a regular Si-O bond near the interface of amorphous La2O3 on amorphous SiO2, 2.7 Å into the amorphous SiO2 from interface 1, total charge 0, reaction: among the atoms of Si-O + HF, a step that breaks La-F, La-O, La-O, La-O, La-F, O-Si and O-H and forms La-O, La-O, La-O, La-O, La-H, O-H and Si-F by HISS (remark: one path at one site in one model; a more direct path may be much lower; may include a change elsewhere in the stack; the top is that of the reactants' approach, before the bond breaks; not checked against measurements) -> apparent activation energy relative to the separated neutral site and gas-phase HF -0.38 eV
c-BN, B-on-N antisite defect, charge +3, spin 1/2, about C1 symmetry, nucleus: B with 3 N at 1.48 to 1.60 Å and 1 B at 1.67 Å, 1.67 Å from the atom with the most spin by PBEsol on HSE06 geometries (remark: this charge is never the stable one) -> isotropic component of the boron-11 hyperfine interaction 29.4 MHz, axial part b of the boron-11 hyperfine tensor (where A∥ = a + 2b) 10.6 MHz, net unpaired spin inside the atomic Voronoi polyhedron 0.110 electrons
H_ad on the (111) face of Mo, H coverage 1.9 atoms/nm², lowest-energy site by rev-vdW-DF2 -> lowest of the three vibrational frequencies of H (host atoms fixed) 281 cm⁻¹, intermediate frequency among the three frozen-host vibrational modes of the hydrogen atom 966 cm⁻¹, largest of the three hydrogen vibration frequencies in the rigid-lattice approximation 1314 cm⁻¹
a-SiO$_2$ surface with OH coverage of 4.1 nm⁻², etch step (*O)3SiF + Cl2(g) → (*O)2SiClF + *OCl (Cl2 breaking the Si-O back bond), fourfold-coordinated Si, initially 1.59 Å from F and 1.60/1.63/1.63 Å from its O neighbors, 1.63 Å bond dissociates, 1.45 nm² simulation cell by transition-state theory on rev-vdW-DF2//r2SCAN+rVV10 (remark: r2SCAN+rVV10 missed its lab check on barriers; a lower path may exist; a spin crossing wasn't calculated; its electronic state is in doubt; one patch of a glass that a learned potential made; one site of one small amorphous model; the reference surface relaxed to a lower form; the surface is metastable, as it has a lower form) -> log10(r/s⁻¹) for barrier crossing per vacant site from the gas at 1 Torr and 25 °C -40.5, log10(r/s⁻¹) for barrier crossing per vacant site from the gas at 1 Torr and 250 °C -21.8, log10(r/s⁻¹) for barrier crossing per vacant site from the gas at 1 Torr and 600 °C -11.7, log10 of the rate constant in s⁻¹ for passage from the adsorbed state through the TS at 25 °C -37.3, log10 of the rate constant in s⁻¹ for passage from the adsorbed state through the TS at 250 °C -15.8, log10 of the rate constant in s⁻¹ for passage from the adsorbed state through the TS at 600 °C -4.4
Al$_3$InAs$_4$ [P-43m], Bi atom occupying an In lattice site, chemically ordered alloy by DD-RSH-CAM -> closest bismuth–arsenic distance, charge state +2 2.68 Å, bismuth displacement from the lattice site in the +2 charge state 0.00 Å
gaseous InMe2Br, name: bromodimethylindium by binary-encounter-Bethe (BEB) theory on Hartree-Fock orbitals with an ωB97M-V threshold (remark: this method missed its lab check) -> maximum total ionisation cross section by electron impact 14.0 Å²
hydroxylated monoclinic HfO2(-111), with 2.3 terminal OH and 2.3 bridging OH per nm², then modified (OH replaced by Cl: 0.8 per nm²), recoil ejection of Hf from the surface, kick along the outward normal to the Hf atom, which has 6 Hf-O and 1 Hf-Cl bonds to the surface and lies 1.91 Å below the highest atom, 1.31 nm² cell at 0 K by r2SCAN+rVV10 on r2SCAN geometries (remark: not checked against measurements) -> unrelaxed binding energy of Hf (cost of removal as a neutral atom, all atoms fixed) 25.27 eV
bare tetragonal SrTiO3(001), SrO-ended, ordered monolayer of the sulfonic acid C4H10O3S (R-SO3H → RSO3* + H*, R = butyl, H* on a surface anion), grafting density 3.3 molecules/nm², 1 per simulation cell by optB88-vdW on rev-vdW-DF2 geometries (remark: this kind of calculation missed its lab check; such changes were mostly too negative) -> vacuum level shift ΔE$_{vac}$ on coating, excluding band bending 1.13 eV
A-La$_2$O$_3$, complex formed by a N atom occupying an O lattice site and a Sr atom occupying a La lattice site, charge +3, spin 1/2, on the O site with 4 La at a mean 2.39 Å, about C1 symmetry, nucleus: O with 3 La at 2.36 to 2.40 Å and 1 Sr at 2.42 Å, 3.18 Å from the atom with the most spin by HSE06 -> ¹⁷O A-tensor eigenvalue of smallest magnitude -0.16 MHz, intermediate-magnitude principal value of the ¹⁷O hyperfine tensor -0.25 MHz, ¹⁷O principal hyperfine coupling constant (largest in magnitude) -3.35 MHz, core-polarization contribution to the ¹⁷O isotropic hyperfine coupling constant 0.60 MHz
gas-phase conversion of YCl$_3$ to YCl$_2$I via protonolysis by HI with release of HCl by ωB97M-V//ωB97X-D3(BJ) (remark: this method missed its lab check on transition metals' reaction enthalpies) -> ΔH$_r$(T = 298 K) 9.4 kJ mol⁻¹, ΔG$_r$ at 1 bar and 100 °C 7.4 kJ mol⁻¹, ΔG$_r$ at 1 bar and 200 °C 7.0 kJ mol⁻¹, ΔG$_r$ at 1 bar and 300 °C 6.6 kJ mol⁻¹, ΔG$_r$ at 1 bar and 400 °C 6.3 kJ mol⁻¹
Si(100)-(2×1) with the dangling bond of each dimer atom saturated by H, band of the symmetric Ru-C stretch of CH bonded to two C and Ru (mixed with the motion of the slab's own bonds; one mode per cell) at the reacting site after the step Si-H* + Ru(EtCp)(dmpd) → Si-Ru(EtCp)* + Hdmpd (dmpd = 2,4-dimethylpentadienyl), computational cell 1.2 nm² in area by r2SCAN+rVV10 (remark: not checked against measurements; the product may have lower forms; less sure, as it couples to atoms that were held) -> integrated IR absorption intensity per cell, polarised along the surface normal 2.3 km/mol
gas-phase ligand exchange Sc(Me-amd)Cp2 + BH3 → ScHCp2 + BH2N(C(CH3)(NCH3))(CH3), Me-amd: N,N'-dimethylacetamidinate by PBE0-D3(BJ)//ωB97X-D3(BJ) (remark: not checked against measurements) -> ΔH$_r$(T = 298 K) 40.7 kJ mol⁻¹
nickel-containing Σ = 3 (112)[1-10] symmetrical tilt boundary in face-centred cubic Rh, replacing Rh, 1.41 solute atoms per nm² by r2SCAN + Landauer transport (remark: this method missed its lab check on pure metals' clean boundaries; what a magnetic solute adds depends strongly on the functional; the functionals differ on the solute's moment; may not be converged) -> RA_doped − RA_clean 0.019 fΩ m², resistance–area product (RA) 0.386 fΩ m², mean electron reflection probability 47.2 %, area-normalised Landauer conductance, G/A 1.221 ×10¹⁵ S/m²
adatom of Ni on free-standing puckered monolayer SnSe by dielectric-dependent range-separated hybrid r2SCAN (remark: the same atoms are lower as another defect; an unsure charge correction; such values missed their lab check) -> (2+/1+) defect level above the top of the valence band 0.35 eV, (2+/1+) defect level below the bottom of the conduction band 1.84 eV, (+2/+1) charge transition level relative to the vacuum level -4.73 eV
reaction TiI4* + Al* → TiI3* + AlI* on Al-terminated γ-TiAl(110) precovered with 17.5 Al per nm², slab area 1.37 × 10⁻¹⁴ cm² per cell by r2SCAN+rVV10//rev-vdW-DF2 (remark: the same calculation in rev-vdW-DF2 missed its lab check on clean surfaces' barriers; the energy of spin polarization is rev-vdW-DF2's; the slab's lower magnetic state isn't used; it binds differently on the clean surface; the clean surface's value is doubtful) -> coverage-induced shift of the transition-state energy from its clean-surface value, both relative to the gas phase -1.30 eV
HF-induced Si–C bond scission in Si(OH)$_3$–CH$_3$ (low-k OSG cluster model) in water, 4 additional explicit H₂O, etchant at 1 mol L⁻¹, associative reaction path by LC-ωPBE-D3(BJ)/SMD//B3LYP-D4 (remark: this method missed its lab check) -> relative Gibbs energy of the pre-reactive complex (25 °C, separated reactants as zero) 25.1 kJ mol⁻¹, free energy of TS1 with respect to the isolated reactants at 25 °C (Si–F formation with 2 H transfers) 71.8 kJ mol⁻¹, G(adduct intermediate) − G(separated reactants) at 25 °C 35.2 kJ mol⁻¹, G(TS2) − ΣG(isolated reactants) for Si–C breaking with 4 H transfers at 25 °C 171.8 kJ mol⁻¹, G$_{rel}$ of the product complex (25 °C, reference: infinitely separated reactants) -81.4 kJ mol⁻¹